DFT results

Mn2OSe [I-42d] was studied in DFT-r2SCAN (remark: not the ground state), where its volume equals 18.6 Å³/atom.
Within DFT-r2SCAN, titanium orthosilicate [Pnc2] is found to have a volume of 8.9 Å³/atom.
Ti3Se3S2Te [P1] was studied in r2SCAN+rVV10, where its volume equals 22.3 Å³/atom.
Within WC, full-Heusler GaNi2Nb is found to have a volume of 13.0 Å³/atom.